Calculated properties

| Crystal | Symmetry | System | Method | Surface energy [J/m²] |
|---|---|---|---|---|
| MnCu(10-10) surface | R-3m | film thickness 4.2 Å | PET-MAD-S 1.6 (machine-learned potential) | 2.29 |